Relaxed structures from a DFT study of interstitial B at the Si core of the Frank partial of vacancy type in SiC (P63mc)

They can include metastable forms and reference structures, such as a clean host or a free molecule. Learned potentials proposed many of the starting structures, and made any amorphous part.

The defect in the dipole's cell (BC360Si360, charge -2, net moment 1 μB), relaxed in r2SCAN:
721
Lattice="15.9459 -19.0004 0.0069 16.0182 19.0004 0.1043 0 0 12.3107" pbc="T T T"
Si 21.266 -10.887 0.047
C 15.937 -9.073 0.033
Si 19.474 -8.435 0.048
C 14.196 -6.485 0.047
C 21.253 -9.002 0.053
Si 24.801 -8.044 0.07
C 19.481 -6.55 0.064
C 24.804 -6.179 0.07
Si 15.983 -5.928 0.06
Si 21.238 -5.866 0.069
C 16.03 -4.059 0.087
C 21.252 -4.006 0.081
C 10.709 -3.706 0.062
Si 17.796 -3.435 0.087
Si 12.55 -3.335 0.091
Si 22.994 -3.317 0.077
C 17.868 -1.565 0.106
C 23.154 -1.432 0.08
Si 16.133 -0.933 0.125
Si 21.359 -0.903 0.098
C 16.118 0.931 0.141
C 21.264 0.922 0.102
Si 19.539 1.546 0.11
C 8.988 2.863 0.116
C 14.292 3.41 0.141
C 19.487 3.423 0.102
Si 10.734 3.745 0.144
Si 16.034 4.055 0.121
C 10.69 5.603 0.11
Si 7.119 5.744 0.067
C 16.011 5.93 0.104
Si 12.46 6.374 0.109
Si 17.775 6.568 0.094
C 7.129 7.65 0.067
C 12.471 8.252 0.093
C 17.77 8.463 0.083
Si 10.663 8.681 0.087
Si 15.994 9.078 0.086
C 10.666 10.56 0.073
C 12.69 -1.51 0.165
Si 10.981 -0.87 0.221
Si 14.388 1.55 0.175
C 11.041 0.919 0.277
Si 9.222 1.022 0.39
Si 6.354 0.23 1.228
C 7.999 -3.318 1.41
Si 4.457 -2.306 1.431
C 4.494 -0.358 1.36
C 16.787 -16.753 1.494
C 18.621 -14.202 1.53
C 13.238 -14.034 1.523
Si 15.032 -13.488 1.529
C 9.736 -11.09 1.529
Si 13.288 -10.82 1.546
C 7.946 -8.384 1.509
Si 11.515 -8.146 1.545
C 6.166 -5.674 1.484
Si 7.971 -5.225 1.468
C 2.63 -2.902 1.465
Si 0.788 0.322 1.461
C 25.3 0.432 1.52
C 6.35 2.284 1.484
Si 2.664 2.876 1.484
Si 20.407 -13.52 1.553
C 15.046 -11.568 1.55
C 20.403 -11.591 1.577
Si 18.609 -10.998 1.566
C 18.599 -9.099 1.581
C 13.268 -8.926 1.559
C 23.926 -8.753 1.607
Si 16.831 -8.456 1.577
Si 22.119 -8.309 1.597
C 16.844 -6.568 1.597
C 22.117 -6.446 1.607
C 11.52 -6.262 1.558
Si 18.611 -5.936 1.604
Si 13.34 -5.83 1.587
Si 23.869 -5.72 1.608
C 18.644 -4.066 1.622
C 13.398 -3.981 1.626
C 23.848 -3.911 1.61
Si 15.184 -3.416 1.631
Si 20.398 -3.403 1.621
Si 9.818 -3.011 1.605
Si 25.491 -2.976 1.612
C 29.111 -2.934 1.611
C 20.482 -1.547 1.631
Si 24.222 -1.105 1.609
Si 18.732 -0.933 1.643
C 30.901 -0.306 1.596
Si 27.189 0.53 1.603
Si 22.125 1.544 1.641
C 27.375 2.522 1.607
Si 29.188 3.024 1.611
Si 8.038 3.306 1.631
C 22.073 3.403 1.62
Si 23.868 3.845 1.57
Si 18.645 4.052 1.644
C 8.031 5.216 1.618
C 23.928 5.686 1.599
C 18.642 5.932 1.634
Si 25.756 6.007 1.623
Si 9.779 6.096 1.642
Si 15.129 6.535 1.642
Si 20.422 6.503 1.624
C 9.799 7.979 1.628
Si 7.984 8.372 1.608
C 15.124 8.423 1.628
C 20.419 8.391 1.618
Si 23.995 8.721 1.62
Si 13.331 8.942 1.629
Si 18.659 9.074 1.62
C 13.319 10.841 1.616
C 18.642 10.976 1.61
Si 11.51 11.302 1.612
Si 22.203 11.414 1.607
Si 16.859 11.633 1.611
C 11.494 13.216 1.608
C 16.842 13.555 1.601
Si 13.215 14.093 1.607
Si 18.638 14.173 1.59
Si 14.97 16.756 1.592
C 15.275 -1.553 1.666
Si 13.551 -0.914 1.7
C 13.564 0.927 1.727
C 18.68 0.93 1.655
Si 16.954 1.562 1.673
C 11.678 3.321 1.693
C 16.893 3.44 1.661
Si 13.411 3.989 1.677
C 13.373 5.841 1.65
C 9.95 -1.179 1.79
Si 11.827 1.506 1.789
C 8.764 -0.07 2.039
C 7.283 -0.562 2.61
Si 24.255 1.409 2.664
Si 7.181 -2.511 2.905
Si 3.565 0.304 2.935
C 14.044 -16.692 3.043
Si 15.871 -16.101 3.04
Si 8.848 -7.85 3.048
C 8.834 -5.948 3.025
Si 5.313 -4.949 3.016
C 5.347 -3.003 2.979
C 1.723 -0.325 2.984
C 3.589 2.236 3.013
Si 5.404 2.906 3.033
C 15.917 -14.173 3.063
Si 17.713 -13.558 3.072
Si 12.382 -13.297 3.066
C 17.72 -11.638 3.098
C 12.388 -11.379 3.081
Si 15.944 -10.969 3.094
Si 21.266 -10.888 3.124
Si 10.638 -10.57 3.072
C 15.937 -9.073 3.11
C 21.252 -9.002 3.131
C 10.602 -8.674 3.078
Si 14.179 -8.364 3.103
Si 19.473 -8.437 3.125
Si 24.799 -8.043 3.15
C 19.479 -6.552 3.141
C 14.197 -6.486 3.124
Si 15.983 -5.928 3.138
Si 21.235 -5.87 3.147
Si 10.662 -5.571 3.096
C 10.71 -3.706 3.14
Si 22.986 -3.332 3.144
C 23.137 -1.467 3.133
Si 29.953 0.353 3.14
C 24.7 3.156 3.074
Si 26.536 3.322 3.135
C 5.385 4.869 3.084
Si 7.119 5.744 3.145
C 7.129 7.65 3.144
C 21.305 10.846 3.147
Si 19.54 11.584 3.146
C 14.147 13.494 3.146
C 19.529 13.506 3.131
Si 15.927 14.189 3.139
C 15.905 16.116 3.129
Si 17.727 16.75 3.108
C 24.8 -6.177 3.151
Si 26.517 -5.259 3.155
C 16.031 -4.059 3.165
C 21.246 -4.012 3.157
Si 17.797 -3.435 3.165
Si 12.55 -3.335 3.169
C 26.487 -3.333 3.154
Si 28.152 -2.323 3.15
C 17.87 -1.564 3.184
C 12.69 -1.51 3.242
Si 16.134 -0.933 3.203
Si 21.355 -0.91 3.165
C 28.055 -0.269 3.156
C 16.116 0.931 3.219
C 21.237 0.923 3.185
Si 19.52 1.548 3.196
C 8.988 2.863 3.194
C 14.292 3.41 3.219
C 19.486 3.423 3.186
Si 10.734 3.745 3.222
Si 21.25 3.986 3.176
Si 16.035 4.055 3.201
C 26.607 5.254 3.162
C 10.69 5.603 3.188
C 16.011 5.93 3.182
C 21.277 5.853 3.169
Si 23.08 6.32 3.161
Si 12.46 6.375 3.187
Si 17.776 6.568 3.173
C 23.079 8.203 3.16
C 12.47 8.252 3.171
C 17.77 8.463 3.161
Si 10.662 8.682 3.165
Si 21.324 8.951 3.157
Si 15.994 9.077 3.164
C 10.665 10.561 3.151
C 15.975 10.981 3.153
Si 14.174 11.555 3.153
Si 10.981 -0.87 3.298
Si 14.387 1.55 3.253
C 11.041 0.918 3.355
Si 9.222 1.022 3.468
Si 6.354 0.23 4.306
C 4.494 -0.358 4.437
Si 7.971 -5.225 4.545
C 7.999 -3.318 4.487
C 2.63 -2.903 4.542
Si 4.457 -2.307 4.508
Si 0.787 0.323 4.535
B 23.965 0.874 4.473
C 16.786 -16.754 4.571
C 18.62 -14.202 4.607
C 13.237 -14.035 4.601
Si 15.031 -13.49 4.606
Si 20.407 -13.52 4.63
C 15.046 -11.569 4.628
C 9.731 -11.101 4.607
Si 18.609 -10.998 4.643
Si 13.288 -10.821 4.623
C 13.268 -8.927 4.636
C 7.947 -8.386 4.587
Si 11.515 -8.146 4.622
C 11.521 -6.262 4.635
C 6.166 -5.675 4.562
C 6.35 2.284 4.561
Si 2.663 2.876 4.561
C 20.403 -11.592 4.655
C 18.599 -9.1 4.659
C 23.925 -8.753 4.685
Si 16.831 -8.456 4.654
Si 22.118 -8.309 4.675
C 16.844 -6.568 4.674
C 22.115 -6.446 4.685
Si 18.611 -5.936 4.682
Si 13.341 -5.83 4.665
Si 23.864 -5.714 4.69
C 18.646 -4.066 4.701
C 13.398 -3.981 4.704
C 23.832 -3.902 4.695
Si 15.184 -3.416 4.709
Si 20.401 -3.404 4.7
Si 9.818 -3.011 4.682
Si 25.476 -2.968 4.688
C 29.109 -2.932 4.686
C 15.276 -1.553 4.744
C 20.489 -1.546 4.712
Si 24.136 -1.116 4.747
Si 18.733 -0.935 4.724
C 30.899 -0.306 4.67
Si 27.166 0.533 4.725
C 18.676 0.928 4.739
Si 22.12 1.464 4.745
C 27.356 2.528 4.683
Si 29.178 3.024 4.686
Si 8.038 3.306 4.708
C 22.092 3.333 4.71
C 16.892 3.439 4.74
Si 23.889 3.739 4.69
Si 18.645 4.051 4.728
C 8.03 5.216 4.695
C 23.936 5.617 4.695
C 13.372 5.841 4.728
C 18.642 5.931 4.714
Si 25.753 5.991 4.703
Si 9.779 6.096 4.72
Si 15.129 6.536 4.72
Si 20.422 6.501 4.708
C 9.799 7.979 4.706
Si 7.984 8.372 4.686
C 15.124 8.422 4.706
C 20.419 8.389 4.698
Si 23.996 8.718 4.698
Si 13.331 8.942 4.707
Si 18.659 9.074 4.698
C 13.319 10.841 4.694
C 18.643 10.975 4.688
Si 11.51 11.303 4.69
Si 22.204 11.412 4.685
Si 16.859 11.633 4.689
C 11.495 13.215 4.685
C 16.842 13.555 4.678
Si 13.214 14.094 4.683
Si 18.639 14.173 4.668
Si 14.969 16.757 4.669
Si 13.551 -0.914 4.778
C 13.563 0.927 4.805
Si 16.951 1.56 4.755
C 11.678 3.321 4.771
Si 13.411 3.989 4.755
C 9.95 -1.179 4.868
Si 11.827 1.506 4.867
C 25.335 0.35 5.029
C 8.764 -0.07 5.117
C 7.283 -0.562 5.688
Si 7.181 -2.511 5.982
Si 3.565 0.304 6.011
C 14.044 -16.691 6.118
Si 15.871 -16.099 6.115
C 15.918 -14.172 6.141
Si 17.714 -13.558 6.15
Si 12.384 -13.297 6.142
Si 10.638 -10.572 6.148
Si 8.848 -7.85 6.125
C 8.834 -5.949 6.102
Si 5.313 -4.949 6.094
C 5.347 -3.003 6.056
C 1.723 -0.325 6.059
C 3.589 2.236 6.09
Si 5.404 2.906 6.11
C 17.72 -11.638 6.176
C 12.389 -11.379 6.158
Si 15.944 -10.969 6.171
Si 21.266 -10.888 6.202
C 15.937 -9.073 6.187
C 21.252 -9.002 6.209
C 10.602 -8.675 6.154
Si 14.18 -8.364 6.181
Si 19.473 -8.437 6.203
Si 24.799 -8.041 6.226
C 19.478 -6.552 6.22
C 14.196 -6.486 6.202
C 24.8 -6.176 6.228
Si 15.983 -5.928 6.216
Si 21.234 -5.87 6.226
Si 10.662 -5.571 6.173
Si 26.516 -5.252 6.227
C 16.03 -4.059 6.243
C 21.245 -4.013 6.24
C 10.71 -3.706 6.217
Si 17.797 -3.436 6.243
Si 12.55 -3.335 6.246
C 26.486 -3.324 6.226
Si 28.157 -2.317 6.227
C 28.088 -0.269 6.238
Si 29.961 0.352 6.219
Si 26.546 3.319 6.239
C 5.385 4.869 6.161
C 26.61 5.252 6.241
Si 7.119 5.744 6.222
C 21.281 5.842 6.243
Si 23.083 6.313 6.234
C 7.129 7.65 6.222
C 23.08 8.198 6.234
C 12.47 8.252 6.249
C 17.769 8.463 6.239
Si 10.662 8.682 6.243
Si 21.326 8.949 6.234
Si 15.994 9.078 6.242
C 10.664 10.561 6.229
C 21.306 10.845 6.225
C 15.975 10.981 6.23
Si 14.174 11.555 6.23
Si 19.54 11.584 6.224
C 14.148 13.494 6.222
C 19.53 13.506 6.209
Si 15.928 14.189 6.216
C 15.906 16.116 6.204
Si 17.727 16.75 6.185
Si 22.984 -3.332 6.25
C 17.87 -1.566 6.264
C 12.69 -1.51 6.32
C 23.122 -1.467 6.285
Si 16.134 -0.934 6.282
Si 21.345 -0.916 6.264
C 16.115 0.93 6.3
C 21.245 0.912 6.281
Si 14.387 1.55 6.332
Si 19.531 1.544 6.28
C 8.988 2.863 6.272
C 24.719 3.094 6.262
C 14.292 3.41 6.297
C 19.493 3.419 6.264
Si 10.734 3.745 6.299
Si 21.263 3.969 6.256
Si 16.034 4.055 6.279
C 10.69 5.603 6.265
C 16.011 5.93 6.26
Si 12.46 6.375 6.264
Si 17.775 6.568 6.252
Si 10.981 -0.87 6.376
C 11.041 0.918 6.433
Si 9.222 1.022 6.545
Si 24.516 1.257 6.478
Si 6.353 0.23 7.383
C 4.494 -0.358 7.515
C 16.787 -16.753 7.647
C 6.166 -5.674 7.639
Si 7.971 -5.224 7.622
C 7.999 -3.317 7.565
C 2.63 -2.902 7.619
Si 4.457 -2.306 7.586
Si 0.791 0.323 7.613
C 6.35 2.284 7.639
Si 2.664 2.877 7.638
C 18.621 -14.201 7.685
C 13.241 -14.033 7.679
Si 15.034 -13.488 7.684
Si 20.407 -13.52 7.708
C 15.047 -11.567 7.706
C 20.403 -11.591 7.733
C 9.736 -11.094 7.685
Si 18.609 -10.998 7.721
Si 13.289 -10.82 7.7
C 18.599 -9.099 7.737
C 13.268 -8.926 7.713
Si 16.831 -8.457 7.732
C 7.947 -8.386 7.663
Si 11.515 -8.146 7.698
C 11.52 -6.262 7.712
Si 13.34 -5.83 7.742
C 30.911 -0.306 7.747
Si 18.639 14.173 7.745
Si 14.973 16.757 7.745
C 23.926 -8.753 7.763
Si 22.119 -8.309 7.753
C 16.843 -6.568 7.752
C 22.117 -6.445 7.764
Si 18.61 -5.937 7.761
Si 23.869 -5.717 7.77
C 18.643 -4.068 7.78
C 13.398 -3.981 7.781
C 23.848 -3.908 7.779
Si 15.184 -3.417 7.787
Si 20.395 -3.405 7.782
Si 9.818 -3.011 7.76
Si 25.485 -2.958 7.769
C 29.113 -2.934 7.763
C 15.275 -1.553 7.822
C 20.477 -1.552 7.799
Si 24.218 -1.075 7.802
Si 18.73 -0.935 7.806
Si 27.206 0.523 7.8
C 18.679 0.927 7.816
Si 22.229 1.479 7.799
Si 16.956 1.56 7.832
C 27.382 2.523 7.773
Si 29.191 3.025 7.769
Si 8.038 3.306 7.786
C 11.678 3.321 7.849
C 16.894 3.439 7.817
C 22.106 3.353 7.792
Si 23.892 3.797 7.79
Si 13.41 3.989 7.833
Si 18.649 4.049 7.804
C 8.031 5.215 7.773
C 23.939 5.653 7.779
C 13.372 5.841 7.806
C 18.643 5.93 7.79
Si 25.76 6.001 7.782
Si 9.779 6.096 7.797
Si 15.128 6.536 7.797
Si 20.424 6.496 7.782
C 9.799 7.979 7.783
Si 7.984 8.372 7.764
C 15.123 8.423 7.783
C 20.42 8.387 7.773
Si 23.996 8.718 7.774
Si 13.33 8.943 7.784
Si 18.659 9.073 7.775
C 13.319 10.842 7.771
C 18.643 10.975 7.765
Si 11.509 11.305 7.766
Si 22.204 11.413 7.762
Si 16.859 11.633 7.766
C 11.494 13.219 7.76
C 16.842 13.555 7.755
Si 13.215 14.094 7.76
C 9.95 -1.179 7.945
Si 13.551 -0.915 7.856
C 25.323 0.44 7.923
C 13.563 0.927 7.883
Si 11.827 1.506 7.945
C 8.763 -0.07 8.194
C 7.283 -0.562 8.765
C 5.347 -3.003 9.134
Si 7.181 -2.511 9.06
C 1.725 -0.325 9.138
Si 3.566 0.304 9.09
C 14.054 -16.69 9.199
Si 15.876 -16.099 9.195
C 15.92 -14.171 9.219
Si 17.715 -13.557 9.228
Si 12.388 -13.293 9.22
C 12.392 -11.375 9.236
Si 15.945 -10.968 9.249
Si 10.64 -10.567 9.226
C 10.603 -8.672 9.232
Si 8.849 -7.848 9.201
C 8.834 -5.947 9.178
Si 5.313 -4.948 9.171
C 3.589 2.237 9.168
Si 5.404 2.906 9.188
C 5.385 4.869 9.239
C 17.721 -11.637 9.254
Si 21.266 -10.887 9.28
C 15.937 -9.073 9.265
C 21.253 -9.002 9.287
Si 14.179 -8.364 9.258
Si 19.474 -8.436 9.281
Si 24.801 -8.042 9.305
C 19.481 -6.55 9.297
C 14.196 -6.486 9.279
C 24.803 -6.178 9.308
Si 15.983 -5.928 9.294
Si 21.237 -5.866 9.303
Si 10.662 -5.571 9.251
Si 26.52 -5.254 9.307
C 16.029 -4.059 9.321
C 21.252 -4.006 9.316
C 10.709 -3.706 9.295
Si 17.796 -3.436 9.322
Si 12.55 -3.335 9.324
Si 22.993 -3.315 9.313
C 26.495 -3.329 9.307
Si 28.167 -2.324 9.305
C 17.867 -1.566 9.344
C 23.15 -1.433 9.326
Si 21.355 -0.902 9.332
C 28.115 -0.273 9.313
Si 29.977 0.352 9.295
C 21.266 0.915 9.344
Si 19.549 1.54 9.348
C 8.988 2.863 9.349
C 24.726 3.115 9.32
Si 26.55 3.326 9.312
C 19.494 3.418 9.34
Si 21.265 3.966 9.329
C 26.615 5.261 9.319
C 10.69 5.603 9.343
Si 7.119 5.744 9.3
C 21.28 5.844 9.321
C 16.01 5.93 9.337
Si 23.079 6.328 9.313
Si 12.46 6.375 9.342
Si 17.774 6.568 9.327
C 7.129 7.65 9.3
C 23.077 8.209 9.313
C 12.47 8.252 9.326
C 17.768 8.463 9.316
Si 10.662 8.682 9.32
Si 21.323 8.954 9.31
Si 15.994 9.078 9.319
C 10.666 10.56 9.306
C 21.305 10.848 9.302
C 15.975 10.981 9.308
Si 14.175 11.555 9.308
Si 19.54 11.585 9.301
C 14.148 13.494 9.3
C 19.529 13.507 9.286
Si 15.928 14.189 9.293
C 15.907 16.116 9.283
Si 17.728 16.751 9.263
C 12.69 -1.51 9.398
Si 16.133 -0.934 9.36
C 16.117 0.93 9.377
Si 24.456 1.268 9.388
Si 14.388 1.55 9.409
C 14.291 3.41 9.374
Si 10.734 3.745 9.377
Si 16.034 4.055 9.355
Si 10.981 -0.87 9.454
C 11.041 0.918 9.51
Si 9.222 1.022 9.623
Si 6.353 0.23 10.461
C 7.999 -3.317 10.643
C 4.494 -0.357 10.593
C 16.79 -16.753 10.727
C 7.947 -8.38 10.74
C 6.165 -5.673 10.716
Si 7.971 -5.224 10.7
C 2.63 -2.902 10.697
Si 4.457 -2.306 10.664
Si 0.793 0.323 10.693
C 6.35 2.284 10.717
Si 2.665 2.877 10.717
C 18.622 -14.201 10.763
C 13.243 -14.03 10.756
Si 15.035 -13.487 10.762
Si 20.408 -13.52 10.786
C 15.048 -11.566 10.783
C 20.403 -11.591 10.81
C 9.735 -11.089 10.763
Si 18.609 -10.997 10.799
Si 13.29 -10.819 10.778
C 18.599 -9.098 10.814
C 13.268 -8.925 10.792
C 23.925 -8.754 10.84
Si 16.831 -8.456 10.81
Si 22.12 -8.308 10.83
Si 11.515 -8.144 10.776
C 16.844 -6.568 10.83
C 22.119 -6.443 10.841
C 11.52 -6.261 10.79
Si 18.612 -5.935 10.838
Si 13.34 -5.83 10.82
Si 23.868 -5.711 10.844
C 23.847 -3.898 10.85
Si 9.818 -3.011 10.837
Si 25.489 -2.958 10.847
C 29.117 -2.936 10.843
C 30.912 -0.306 10.828
C 25.346 0.445 10.838
Si 27.215 0.528 10.842
C 27.385 2.53 10.847
Si 29.194 3.029 10.846
Si 23.891 3.804 10.844
Si 7.984 8.372 10.841
C 20.417 8.394 10.848
C 13.32 10.841 10.849
C 18.642 10.977 10.842
Si 11.511 11.302 10.844
Si 22.203 11.415 10.839
Si 16.858 11.633 10.844
C 11.497 13.215 10.839
C 16.842 13.555 10.834
Si 13.217 14.092 10.839
Si 18.638 14.174 10.823
Si 14.975 16.756 10.825
C 18.646 -4.065 10.856
C 13.397 -3.981 10.859
Si 15.183 -3.416 10.864
Si 20.4 -3.401 10.856
C 15.274 -1.553 10.9
C 20.488 -1.546 10.872
Si 24.228 -1.067 10.852
Si 13.55 -0.914 10.933
Si 18.736 -0.934 10.879
C 18.687 0.927 10.889
Si 22.266 1.475 10.877
Si 16.959 1.561 10.907
Si 8.038 3.306 10.863
C 11.678 3.321 10.926
C 16.892 3.439 10.893
C 22.109 3.351 10.866
Si 13.411 3.989 10.91
Si 18.645 4.05 10.875
C 8.031 5.216 10.851
C 23.938 5.662 10.851
C 13.372 5.841 10.883
C 18.64 5.931 10.865
Si 25.759 6.007 10.857
Si 9.779 6.096 10.875
Si 15.128 6.536 10.875
Si 20.418 6.506 10.853
C 9.799 7.979 10.861
C 15.124 8.423 10.861
Si 23.996 8.727 10.85
Si 13.331 8.942 10.862
Si 18.657 9.076 10.852
C 9.95 -1.179 11.023
C 13.563 0.927 10.96
Si 11.827 1.506 11.023
C 8.764 -0.07 11.272
C 7.283 -0.562 11.843
Si 7.181 -2.511 12.138
Si 5.313 -4.948 12.249
C 5.347 -3.003 12.212
C 1.724 -0.325 12.218
Si 3.566 0.304 12.169
C 3.589 2.236 12.246
C 14.052 -16.69 12.276
Si 15.875 -16.099 12.272
C 15.919 -14.171 12.297
Si 17.714 -13.557 12.306
Si 12.386 -13.293 12.298
C 17.72 -11.638 12.332
C 12.39 -11.376 12.313
Si 15.945 -10.969 12.327
Si 10.64 -10.566 12.304
C 10.603 -8.671 12.31
Si 14.179 -8.364 12.337
Si 8.848 -7.849 12.28
C 8.833 -5.947 12.257
Si 10.662 -5.571 12.329
Si 24.475 1.257 12.269
Si 5.404 2.906 12.266
C 5.385 4.869 12.317
Si 17.728 16.751 12.342
Si 26.521 -5.259 12.384
C 26.495 -3.334 12.384
Si 28.163 -2.324 12.382
C 28.093 -0.27 12.384
Si 29.968 0.352 12.372
C 24.715 3.11 12.374
Si 26.546 3.327 12.384
Si 21.248 3.99 12.387
C 26.611 5.26 12.396
C 21.274 5.86 12.388
Si 23.072 6.346 12.379
C 23.075 8.22 12.386
Si 21.321 8.957 12.386
C 21.303 10.85 12.38
C 15.975 10.981 12.386
Si 14.175 11.555 12.386
Si 19.539 11.586 12.379
C 14.148 13.494 12.379
C 19.529 13.507 12.364
Si 15.928 14.189 12.372
C 15.907 16.116 12.363
